At the r2SCAN meta-GGA level, CCr2Si2Y2 (C2/m, #12) shows an electronic DOS in a window of about ±0.4 eV centered on the Fermi energy of 0.455 states/eV per atom.
According to BEEF-vdW, a neutral Ru-on-Co antisite in As2CoRuSr (I-4m2, #119) (relative to the pure elements, supercell of 25 atoms) has an energy of formation of -0.21 eV.